When Ta2W3Ge2Si8 (space group #42) ((001) plane strained biaxially by +3%) is calculated with r2SCAN meta-GGA, the longest distance from Ta to its first shell of neighbours is 2.741 Å and the strain normal to the (001) plane is -1.014 %.
When ordered Ta0.25Nb0.75P (space group #6) (uniaxial strain ∥ [001]: +1%) is calculated with DFT (PBE), the longest distance from Ta to its first shell of neighbours is 2.651 Å and the mean transverse strain is -0.362 %.
When TaVO5 (space group #11) (uniaxial strain ∥ [100]: +0.5%) is calculated with DFT (PBEsol), the longest distance from Ta to its first shell of neighbours is 2.223 Å and the mean transverse strain is -0.086 %.
We ran DFT (PBEsol) on ditantalum pentoxide (space group #65) ((001) plane strained biaxially by -1%) and found that its longest distance from Ta to its first shell of neighbours is 2.173 Å and its strain normal to the (001) plane is 0.110 %.